Computed values

Within r2SCAN, the (10-11) surface of SnNbSe2 in P63/mmc (ending in half a plane of Sn over Se) is found to have a work function Φ of 4.46 eV. The (001) surface of La2MgPd4Al3 in P-4m2 (ending in Pd over MgAl) was studied in r2SCAN, where its work function Φ equals 3.99 eV. Within r2SCAN, Ta8CN7(311) in Fm-3m (a half-occupied layer of Ta termination above 4 N, 4 Ta and CN3) is found to have a work function Φ of 3.86 eV. Within r2SCAN+rVV10, the (001) surface of CuGaGeTe4 in I-4 (ending in Ga over 2 Te) is found to have a work function Φ of 4.56 eV. Within r2SCAN, the (001) surface of DyNi2P2 in I4/mmm (ending in half a plane of Dy over P) is found to have a work function Φ of 2.75 eV. The (01-12) surface of Sr-Ca-La-Au compound SrCa2LaAu4 in R-3m (2 Au termination above SrLa) was studied in r2SCAN, where its work function Φ equals 3.21 eV. The (001) surface of Zr2CoH5 in P4/ncc (ending in CoH (out of CoH2) over 4 H) was studied in r2SCAN, where its work function Φ equals 3.79 eV. Ti5C4N(10-110) in R-3m (Ti5C4N termination above Ti5C4N) was studied in r2SCAN, where its work function Φ equals 4.01 eV. The (100) surface of Ru2Sn3 in P-4c2 (ending in Sn over Sn and 2 Ru) was studied in r2SCAN, where its work function Φ equals 4.42 eV. Within r2SCAN, the (101) surface of BaFeNiAs2 in I-4m2 (ending in As over Ni) is found to have a work function Φ of 4.18 eV. The (211) surface of Nd-Au-Bi compound Nd3Au3Bi4 in I-43d (Bi termination above Nd) was studied in r2SCAN+rVV10, where its work function Φ equals 3.92 eV. Within r2SCAN, the (110) surface of Y-Cr-Al compound YCr2Al20 in Fd-3m (a half-occupied layer of CrAl termination above 2 Al) is found to have a work function Φ of 4.27 eV. The (001) surface of barium lutetium oxide (Ba2LuO4) in I4/mmm (O termination above Ba) was studied in r2SCAN, where its work function Φ equals 3.69 eV. The (10-11) surface of hafnium zirconium nitride (HfZrN) in P3m1 (Zr termination above N) was studied in r2SCAN, where its work function Φ equals 3.47 eV. Within r2SCAN, the (011) surface of Tm-123 (Ba2TmCu3O7) (a half-occupied layer of Ba termination above O) is found to have a work function Φ of 4.04 eV. The (111) surface of Fe-Co compound FeCo3 in Fm-3m (Fe termination above Co) was studied in r2SCAN, where its work function Φ equals 3.97 eV. Within r2SCAN, the (101) surface of LaAu2GaSn in P4/nmm (ending in 2 La over AuGa) is found to have a work function Φ of 2.49 eV. The (0001) surface of calcium gold phosphide (CaAuP) in P63/mmc (a half-occupied layer of Ca termination above AuP) was studied in r2SCAN, where its work function Φ equals 1.73 eV. Within r2SCAN, α-WSi2(001) (Si termination above W) is found to have a work function Φ of 4.60 eV. When WSi2 (I4/mmm) is measured, the work function is 4.7 eV (300 K). The (110) surface of Y-Cu-In compound YCu4In in F-43m (2 Cu termination above YCu2In) was studied in r2SCAN, where its work function Φ equals 4.32 eV. The (111) surface of hafnium ruthenium antimonide (HfRuSb) in F-43m (Sb termination above Ru) was studied in r2SCAN, where its work function Φ equals 4.97 eV. The (110) surface of zirconium titanium nitride (Zr3TiN) in C2/m (N termination above Ti) was studied in r2SCAN, where its work function Φ equals 3.98 eV. The (110) surface of Mn-Sn compound Mn5Sn7 in I4mm (Sn termination above 2 Sn) was studied in r2SCAN, where its work function Φ equals 4.26 eV. Within r2SCAN, the (201) surface of cobalt titanium sulfide (CoTi2S4) in C2/m (S termination above Ti, S and Co) is found to have a work function Φ of 5.01 eV.